Computed values

Task: estimate the DD-PBE0 on HSE06 geometries result for interstitial Os in diamond cubic Si in Fd-3m (charge -1, spin 1/2, about D2d symmetry, nucleus: Si with 4 Si at 2.35 to 2.36 Å, 5.95 Å from the atom with the most spin, mean of 4 alike) (remark: the isotropic part lacks core polarization).
Answer: isotropic ²⁹Si hyperfine coupling a 2.27 MHz and axial ²⁹Si hyperfine coupling b (A∥ = a + 2b) -0.14 MHz